DFT results

bare a-InGaZnO4, surface Zn atom (bonded to 3 O, and to C of the adsorbate; 1.6 Å below the adsorbate-free surface's top heavy atom) beside intact adsorbed InEt3, coverage 0.86 per nm² by PBEsol ΔSCF on r2SCAN+rVV10 geometries (remark: its lab check passed, but had no case like this; one small patch, and a learned potential made the glass; at best metastable, as a reacted form is lower) -> Zn 2p3/2 chemical shift referenced to the substrate's own Zn 2p3/2 line 0.15 eV
bare wurtzite ZnO(10-10), surface Zn atom (bonded to 3 O, and to Cl of the adsorbate; level with the adsorbate-free surface's top heavy atom; one of 2 alike) beside the adsorbed product of the step MoO2Cl2 → MoO2Cl* + Cl*, coverage 0.75 per nm² by PBEsol ΔSCF on r2SCAN+rVV10 geometries (remark: its lab check passed, but had no case like this; the product may have lower forms) -> Zn 2p3/2 chemical shift referenced to the substrate's own Zn 2p3/2 line 0.82 eV